{"compound": "Heusler Pd2HfAl", "space_group": "Fm-3m", "system": "r2SCAN structure", "method": "PBEsol + Boltzmann transport with a constant mean free path", "remark": "the same calculation in r2SCAN missed its lab check; the lattice has imaginary phonons at 295 K in one or more functionals", "ordinary RH at 295 K (low-field limit, negative if electron-like) [×10⁻¹⁰ m³/C]": 0.137}
{"compound": "In1 Nb1 S2", "space_group": "P-6m2", "system": "relaxed using the r2SCAN functional", "method": "PBEsol + Boltzmann transport with a constant mean free path", "remark": "the same calculation in r2SCAN missed its lab check", "ordinary RH at 295 K (H ∥ a, low-field limit, negative if electron-like) [×10⁻¹⁰ m³/C]": 1.82, "ordinary part of the weak-field Hall coefficient at 295 K for H//c (RH < 0 if electron-like) [×10⁻¹⁰ m³/C]": 2.16, "orientationally averaged weak-field ordinary Hall coefficient at 295 K [×10⁻¹⁰ m³/C]": 1.94}